Ga₂AlSb₃ (I-4m2, tetragonal) by r2SCAN+rVV10 → volume per atom 28.7 Å³/atom
NaAg₃TiTe₄ (P-43m, cubic) by r2SCAN+rVV10 → computed minimum vertical gap between the valence and conduction bands 1.53 eV
Mg₃(PO₄)₂-III by r2SCAN+U, scaled to measurement → photoluminescence (PL) emission energy of divalent manganese from r2SCAN with a Hubbard U correction 1.98 eV
Cu3TiS4 (I-42m) by r2SCAN+rVV10 → B_0 89 GPa
Rh₃Sn₂Si (P1, triclinic) by DFT (r2SCAN) → mass per unit volume 9.91 g/cc, energy above the convex hull of competing phases 115 meV/atom, cohesive energy 5.10 eV/atom, density of states at the Fermi level 0.18 per eV per atom
Cu₃TaTe₄ (P-43m, cubic) by r2SCAN+rVV10 → mass per unit volume 7.13 g/cc, energy above the convex hull of competing phases -70 meV/atom, cohesive energy 4.14 eV/atom
Mg2In (P-62m) by DFT (r2SCAN) → mass per unit volume 4.00 g/cc, energy above the convex hull of competing phases -7 meV/atom, cohesive energy 2.07 eV/atom, density of states at the Fermi level 0.32 per eV per atom
Li₃LaBi₂ (P-3m1, trigonal) by hybrid DFT (HSE06) → computed minimum vertical gap between the valence and conduction bands 1.10 eV, computed band-gap energy (incl. SOC) 0.00 eV
TaMnIr₂ (I4/mmm, tetragonal) by DFT (r2SCAN) → volume per atom 15.1 Å³/atom
ErAgSe₂ (P2₁2₁2₁, orthorhombic) by r2SCAN+rVV10 (remark: 4f moments left out) → magnetization M 0.00 Bohr magnetons per atom
ordered MgTe₀.₅Se₀.₅ (R3m, rhombohedral), Na substitutional on Mg (Na_Mg) by the study of a defect (r2SCAN+rVV10, against HSE06's band edges, with one trapped carrier's self-interaction removed) → mid-gap defect formation energy in the most favourable chemical-potential limit 0.34 eV
CaMgPt₂P₂ (P-3m1, trigonal) by DFT (r2SCAN) → volume per atom 18.5 Å³/atom
Mn (Im-3m) by DFT (r2SCAN) → magnetization M 0.00 Bohr magnetons per atom
Ba₅P₂O₂ (Ima2, orthorhombic) by hybrid DFT (HSE06) → computed band-gap energy 1.84 eV
Y2Te4O11 (C2/c) by hybrid DFT (HSE06) → computed band-gap energy 4.73 eV
Fe₄In (I4/m, tetragonal) by DFT (r2SCAN) → largest local moment 2.79 Bohr magnetons, J_s 1.82 T, absolute value of the spin polarization at E_F 50 %, FM stabilisation energy against the most favourable competing order 193 meV per magnetic atom